Simulation summary

According to DFT-PBE, SnSi₃CGe₃ (space group Cm) (-1.2% uniaxial strain along [001]) has an energy relative to the unstrained cell of 1.339 meV/atom and a uniaxial stress, positive in tension of -1.691 GPa. At the DFT-PBEsol level, Sn₂CO₆ (space group C222) shows a density of 3.888 g/cm³, a mean distance to the nearest neighbour of 1.630 Å, a lattice constant a of 5.393 Å, a lattice constant b of 9.056 Å, a lattice constant c of 6.042 Å and a mean distance from the Sn site to its 4 nearest neighbours of 1.934 Å. At the optB88-vdW level, Sn₃S₅Se (space group P3m1) (+3% uniaxial strain along [0001]) shows a calculated smallest direct gap of 1.114 eV. At the DFT-PBEsol level, Pt₂GeSi (space group Pmn2₁) shows a density of states within about 0.2 eV of the Fermi level of 0.251 states/eV per atom. At the DFT-r2SCAN level, RbFe₂P₆O₁₈ (space group P1̄) shows a net magnetic moment of 0.0 μB per atom. According to SCAN, InGaAl₂S₆ (space group R3) (remark: doubtful) has a mean electron effective mass of 0.20 electron masses. At the DFT-PBEsol level, KLiCu₂Te₂ (space group P3̄m1) shows a hole mass (harmonic mean over directions) of 0.246 m_e. At the DFT-PBE level, InGaP₂ (space group P3m1) shows a calculated smallest direct gap of 0.574 eV. Measurements on Ga0.5In0.5P (alloy, F-43m) find a band gap of 1.9 eV (298 K, direct, random alloy (disordered Ga/In)). At the DFT-r2SCAN level, Ni3Au3Sn2 (space group Pm) shows a density of 13.16 g/cm³, a mean distance to the nearest neighbour of 2.637 Å, a lattice constant b of 4.327 Å, a lattice constant c of 5.482 Å, a β of the conventional cell of 92.05 ° and a mean distance from the Au site to its first shell of neighbours of 2.963 Å. At the DFT-r2SCAN level, Zr₅AgSn₃ (space group P6₃/mcm) shows a density of states within about 0.4 eV of the Fermi level of 0.685 states/eV per atom. At the DFT-PBE level, BaZnSeTe (space group R3m) shows a formation energy of -1.0 eV per atom. At the rev-vdW-DF2 level, Sb₂PCl (space group P3m1) shows a density of 4.944 g/cm³, a mean distance to the nearest neighbour of 2.771 Å, a lattice constant a of 4.049 Å, a lattice constant c of 22.00 Å and a mean distance from the Sb site to its first shell of neighbours of 2.774 Å. According to WC, MgCd₅S₃Se₃ (space group P3m1) has a hole mass (harmonic mean over directions) of 0.261 m_e. At the r²SCANh level, H₂TeO₃ (space group P1) (at 5 GPa) shows a calculated smallest direct gap of 4.703 eV. At the r²SCAN0 level, YInV₂O₈ (space group I4̄) shows a calculated band gap of 4.6 eV. At the PET-OMAD-S (machine-learned potential) level, Y₃Sc₂InN₆ (space group P3m1) shows a volume of 13 Å³ per atom.